First-principles data

We ran PBEsol on ordered Mg₀.₂₅Hg₀.₂₅Zn₀.₅Te [P3m1] (-2% biaxial strain parallel to (0001)) and found that its volume is 30.0 Å³/atom. We ran PET-OMAD-S (machine-learned potential) on SrCuTeF [P4/nmm] (remark: without LO-TO splitting) and found that its highest zone-center phonon frequency is 263 cm-1.